HoScS3 in Pnma / DFT-r2SCAN / electron density of states mass: 2.1 m_e / effective density of conduction states at 300 K: 7.6e+19 per cm³ / distance to the next conduction band: 0.00 eV / hole mass: 0.64 m_e / hole density of states mass: 0.87 m_e / effective density of valence states at 300 K: 2e+19 per cm³
Cs3SiF7 in P4/mbm, #127 / DFT-r2SCAN / electron density of states mass: 0.45 m_e / effective density of conduction states at 300 K: 7.6e+18 per cm³ / distance to the next conduction band: 0.67 eV / hole mass: 2.8 m_e / hole density of states mass: 16 m_e / effective density of valence states at 300 K: 1.6e+21 per cm³
MgCoMn3O8 in C2/m, #12 / r²SCAN+U / electron density of states mass: 2.6 m_e / effective density of conduction states at 300 K: 1.1e+20 per cm³ / distance to the next conduction band of its spin: 0.45 eV / distance to the conduction bottom of the other spin: 0.69 eV / hole mass: 1.9 m_e / hole density of states mass: 1.8 m_e
NH4Sn(HPO4)F in Pnma / r²SCAN+rVV10 / electron density of states mass: 1.6 m_e / effective density of conduction states at 300 K: 5e+19 per cm³ / distance to the next conduction band: 0.00 eV / hole mass: 2.7 m_e / hole density of states mass: 4.7 m_e / effective density of valence states at 300 K: 2.5e+20 per cm³
Cs2Hg3F8 in C2/m, #12 / DFT-r2SCAN / electron density of states mass: 0.70 m_e / effective density of conduction states at 300 K: 1.5e+19 per cm³ / distance to the next conduction band: 2.19 eV / hole mass: 6.9 m_e / hole density of states mass: 9.0 m_e / effective density of valence states at 300 K: 6.7e+20 per cm³
K2ZrAs2O6 in P-3m1, #164 / DFT-r2SCAN / electron density of states mass: 2.6 m_e / effective density of conduction states at 300 K: 1.1e+20 per cm³ / distance to the next conduction band: 0.48 eV / hole mass: 1.6 m_e / hole density of states mass: 1.6 m_e / effective density of valence states at 300 K: 5e+19 per cm³
Ag2NpSe3 in P31m, #157 / r²SCAN+rVV10 / electron density of states mass: 14 m_e / effective density of conduction states at 300 K: 1.3e+21 per cm³ / distance to the next conduction band of its spin: 0.03 eV / hole mass: 4.1 m_e / hole density of states mass: 7.3 m_e / effective density of valence states at 300 K: 4.9e+20 per cm³
Pt(NH3)2(OH)Cl·H2O in P21/c / r²SCAN+rVV10 / electron density of states mass: 9.8 m_e / effective density of conduction states at 300 K: 7.7e+20 per cm³ / distance to the next conduction band: 0.00 eV / hole mass: 47 m_e / hole density of states mass: 23 m_e / effective density of valence states at 300 K: 2.7e+21 per cm³